Calculated properties

Y2WMoN6 in Pc (start: r²SCAN) was studied in GW (G₀W₀@r2SCAN), where its theoretical bandgap energy equals 2.0 eV.
BiIn3Au in P4/nmm was studied in r2SCAN, where its bulk modulus B0 equals 37 GPa.